r2SCANh gives Mg7HgCd16S24 (space group Pm, monoclinic) a net magnetization of 0.00 μ_B/atom.
r2SCANh gives InAl15C8S8 (space group C2, monoclinic) a net magnetization of 0.00 μ_B/atom.
DFT-r2SCAN predicts that Ca12V7TcO32 (space group P1, triclinic) (remark: the magnetic order is undecided) has a net magnetization of 0.04 μ_B/atom.
DFT-r2SCAN gives MnFeGa (space group P4/mmm, tetragonal) a net magnetization of 1.85 μ_B/atom.
r2SCAN+rVV10 predicts that LaVSb3 (space group Pbcm) has a net magnetization of 0.00 μ_B/atom.
DFT-r2SCAN gives CaZn12 (space group I4/mmm, tetragonal) a net magnetization of 0.00 μ_B/atom.
r2SCAN+U predicts that Cs2WF7 (space group Pnma, orthorhombic) (remark: the magnetic order is undecided) has a net magnetization of 0.10 μ_B/atom.
r2SCAN+rVV10 predicts that SrZnSe2 (space group I-42d) has a net magnetization of 0.00 μ_B/atom.
DFT-HSE06 gives ZnMoO4 (space group C2/m, monoclinic) a net magnetization of 0.00 μ_B/atom.
DFT-r2SCAN predicts that K2Zn2O3 (space group P21/c, monoclinic) has a net magnetization of 0.00 μ_B/atom.
HSEsol predicts that Cu8Mg4Ge4PTe15 (space group Cm) has a net magnetization of 0.00 μ_B/atom.
HSEsol predicts that Ag16Ga8Al8Se31S (space group P1, triclinic) has a net magnetization of 0.00 μ_B/atom.
DFT-r2SCAN predicts that Ir2HfIn (space group I4/mmm, tetragonal) has a net magnetization of 0.00 μ_B/atom.
DFT-r2SCAN gives Ti4NbC4 (space group C2/m) a net magnetization of 0.00 μ_B/atom.
r2SCAN+rVV10 predicts that KAlMo2O8 (space group P-3m1, trigonal) has a net magnetization of 0.00 μ_B/atom.
revTPSS predicts that La5RhGa2 (space group Pbam) has a net magnetization of 0.00 μ_B/atom.
r2SCAN+rVV10 predicts that MgNb2O6 (space group P42/mnm, tetragonal) has a net magnetization of 0.00 μ_B/atom.
DFT-r2SCAN gives Ba2ZnGe3 (space group Fmmm, orthorhombic) a net magnetization of 0.00 μ_B/atom.
DFT-r2SCAN gives LuYO2F2 (space group R3m, rhombohedral) a net magnetization of 0.00 μ_B/atom.
DFT-HSE06 predicts that As16S17 (space group P1, triclinic) has a net magnetization of 0.00 μ_B/atom.
DFT-r2SCAN gives Ba2HoCl7 (space group P21/c, monoclinic) (remark: 4f moments left out) a net magnetization of 0.00 μ_B/atom.
r2SCAN+rVV10 gives LiAgIn2S4 (space group I-4, tetragonal) a net magnetization of 0.00 μ_B/atom.
DFT-r2SCAN predicts that NiAs-type FeSb (space group P63/mmc) has a net magnetization of 0.00 μ_B/atom.
DFT-HSE06 gives NaBiO2 (space group C2/c, monoclinic) a net magnetization of 0.00 μ_B/atom.